[PBEsol] Ni2AuSn4 (space group R-3m), +1.2% (11-20) biaxial strain: average DOS within approximately ±0.2 eV of the Fermi level = 0.384 states/eV per atom, E_strain = 2.859 meV atom⁻¹, mean in-plane stress σ_∥ (positive = tensile) = 1.908 GPa
[SevenNet-0 (machine-learned potential)] TbPtC2 (space group Amm2): volume per atom = 13.9 A^3/atom
[r2SCAN] CoAg3 (space group Pm-3m): calculated E_g = 0.00 eV
[PET-OMat-S (machine-learned potential)] PtTa2O6 (space group P42/mnm): Hill shear modulus = 64.01 GPa, VRH Young's modulus = 172.0 GPa, c11 = 225.8 GPa, c12 = 154.7 GPa, c13 = 151.5 GPa, c33 = 294.0 GPa